Calculated properties

1. stillwellite-type calcium borophosphate: HSE06+BSE R at 589 nm 7.255 %, real refractive index (589 nm) 1.737
2. Al5Cu4Fe (space group P4/mmm, No. 123): OFR2 R at 589 nm 68.34 %, real refractive index (589 nm) 3.006, optical extinction coefficient at a wavelength of 589 nm 4.683, real refractive index (193 nm) 1.220, optical extinction coefficient at a wavelength of 193 nm 2.219
3. NbFeGa5 (space group P4/mmm): SOGGA R at 589 nm 51.08 %, real refractive index (589 nm) 3.068, optical extinction coefficient at a wavelength of 589 nm 2.922, real refractive index (193 nm) 1.283, optical extinction coefficient at a wavelength of 193 nm 3.159
4. HgPbSe6Sn4 (space group C2/m, No. 12): PBEsol R at 589 nm 61.94 %, real refractive index (589 nm) 4.733, optical extinction coefficient at a wavelength of 589 nm 4.108, real refractive index (193 nm) 1.147, optical extinction coefficient at a wavelength of 193 nm 1.510
5. Co4CuMo (space group I422, No. 97): r2SCAN R at 589 nm 60.41 %, real refractive index (193 nm) 1.253
6. InMg2O6Sb (space group R3, No. 146): HSE06+BSE R at 589 nm 11.12 %, real refractive index (589 nm) 2.001
7. GeSe (space group Pmma), on the lattice of GeS: rev-vdW-DF2 R at 589 nm 27.40 %, real refractive index (589 nm) 3.116, optical extinction coefficient at a wavelength of 589 nm 0.475, real refractive index (193 nm) 1.365, optical extinction coefficient at a wavelength of 193 nm 2.270 [measured: unstrained GeSe (Pnma): refractive index = 4.25 (at 589 nm)]
8. AsCaCu4Sb (space group Cmmm, No. 65), at 3 GPa: PBEsol R at 589 nm 54.92 %, real refractive index (589 nm) 3.161, optical extinction coefficient at a wavelength of 589 nm 3.276, real refractive index (193 nm) 1.507, optical extinction coefficient at a wavelength of 193 nm 2.045
9. BMoO4 (space group I-4, No. 82), on the lattice of CrBO4: PBEsol R at 589 nm 13.99 %, real refractive index (589 nm) 2.115, optical extinction coefficient at a wavelength of 589 nm 0.366, real refractive index (193 nm) 2.157, optical extinction coefficient at a wavelength of 193 nm 1.599
10. MoS2Se2Te2W2 (space group P3m1, No. 156), -3% biaxial strain in the (0001) plane: rev-vdW-DF2 R at 589 nm 41.22 %, real refractive index (589 nm) 4.371, optical extinction coefficient at a wavelength of 589 nm 0.948, real refractive index (193 nm) 1.701, optical extinction coefficient at a wavelength of 193 nm 2.246
11. Pd3Sn (space group P63/mmc, No. 194), on the lattice of Ag3Sn: PBEsol R at 589 nm 63.36 %, real refractive index (589 nm) 2.145, optical extinction coefficient at a wavelength of 589 nm 3.677, real refractive index (193 nm) 1.119, optical extinction coefficient at a wavelength of 193 nm 1.641
12. C5MoSi2Ti2 (space group P3m1, No. 156): PBEsol R at 589 nm 38.22 %, real refractive index (589 nm) 3.679, optical extinction coefficient at a wavelength of 589 nm 1.389, real refractive index (193 nm) 1.961, optical extinction coefficient at a wavelength of 193 nm 2.089
13. wolframite-type ferrous tungstate, +2.25% biaxial strain in the (001) plane, other dimensions held: r2SCAN R at 589 nm 14.74 %, real refractive index (589 nm) 2.232, optical extinction coefficient at a wavelength of 589 nm 0.162, real refractive index (193 nm) 1.775, optical extinction coefficient at a wavelength of 193 nm 1.130 [measured: unstrained FeWO4 (ferberite, P2/c): refractive index = 2.4 (at 671 nm)]
14. In4PAs2Sb (space group I-4): PBEsol R at 589 nm 39.64 %, real refractive index (589 nm) 3.692, optical extinction coefficient at a wavelength of 589 nm 1.565, real refractive index (193 nm) 0.924, optical extinction coefficient at a wavelength of 193 nm 2.256
15. Sr2Rh2GeSi (space group P4mm): TPSS R at 589 nm 44.59 %, real refractive index (589 nm) 2.099, optical extinction coefficient at a wavelength of 589 nm 2.356, real refractive index (193 nm) 1.478, optical extinction coefficient at a wavelength of 193 nm 1.381
16. Ba4PbSeI2 (space group P2/m), -1.5% biaxial strain in the (001) plane: PBEsol R at 589 nm 23.12 %, real refractive index (589 nm) 2.345, optical extinction coefficient at a wavelength of 589 nm 1.006, real refractive index (193 nm) 1.588, optical extinction coefficient at a wavelength of 193 nm 1.508
17. Ag3Cu4Sn3 (space group P3m1, No. 156): PBEsol R at 589 nm 82.31 %, real refractive index (589 nm) 1.076, optical extinction coefficient at a wavelength of 589 nm 4.475, real refractive index (193 nm) 0.800, optical extinction coefficient at a wavelength of 193 nm 1.693
18. TaInF3 (space group Pm-3m): PBEsol (remark: doubtful: a missing or small moment may come from starting with too little spin, or none) R at 589 nm 67.85 %, real refractive index (589 nm) 0.482, optical extinction coefficient at a wavelength of 589 nm 1.950, real refractive index (193 nm) 1.530, optical extinction coefficient at a wavelength of 193 nm 0.622
19. C2CrN2Nb3 (space group P3m1, No. 156): r2SCAN R at 589 nm 42.80 %, real refractive index (589 nm) 3.497, optical extinction coefficient at a wavelength of 589 nm 2.057, real refractive index (193 nm) 2.274, optical extinction coefficient at a wavelength of 193 nm 2.211
20. NiTa7 (space group I4/mmm, No. 139), on the lattice of V7Ni: WC R at 589 nm 72.19 %, real refractive index (589 nm) 3.880, optical extinction coefficient at a wavelength of 589 nm 5.657, real refractive index (193 nm) 2.363, optical extinction coefficient at a wavelength of 193 nm 2.816
21. C2GaNiV4 (space group P-6m2, No. 187): PBEsol R at 589 nm 56.92 %, real refractive index (589 nm) 3.909, real refractive index (193 nm) 1.754, optical extinction coefficient at a wavelength of 193 nm 2.756
22. Al3Ga3N4P2 (space group P3m1, No. 156): PBEsol R at 589 nm 22.80 %, real refractive index (589 nm) 2.825, optical extinction coefficient at a wavelength of 589 nm 0.086, real refractive index (193 nm) 2.207, optical extinction coefficient at a wavelength of 193 nm 2.060
23. Cd2RhV5 (space group P-4m2, No. 115), on the lattice of V5RhGa2: r2SCAN R at 589 nm 61.62 %, real refractive index (589 nm) 3.439, optical extinction coefficient at a wavelength of 589 nm 4.017, real refractive index (193 nm) 1.148, optical extinction coefficient at a wavelength of 193 nm 2.244
24. rhombohedral elemental phosphorus, -3% biaxial strain in the (0001) plane, other dimensions held: rev-vdW-DF2 R at 589 nm 62.09 %, real refractive index (589 nm) 4.846, optical extinction coefficient at a wavelength of 589 nm 4.118, real refractive index (193 nm) 1.089, optical extinction coefficient at a wavelength of 193 nm 3.165 [measured: unstrained P (white (yellow), I-43m): refractive index = 2.144]